Simulation summary

formula  case  functional  remark  core-level N 1s binding-energy shift (relative to N bonded to 2 C in gaseous imidazole, after adding the adsorbate-free surface's work function) [eV]
adsorbate-free Ru(0001)  N atom (bonded to 2 C, and to Ru of the surface) of intact adsorbed imidazole, adsorbed at an areal density of 0.99/nm²  PBEsol ΔSCF on r2SCAN+rVV10 geometries  not checked against measurements  -1.01